Calculated properties

1. Nb-Pd compound Nb8Pd (I4/mmm), neutral Nb vacancy defect (8-fold site), 27-atom cell, Pd-rich: r2SCAN+rVV10 formation energy 2.90 eV
2. lanthanum nickel silicide (LaNi2Si2) (P4/nmm), neutral La vacancy defect, 30-atom cell, from the pure elements: r2SCAN formation energy 4.70 eV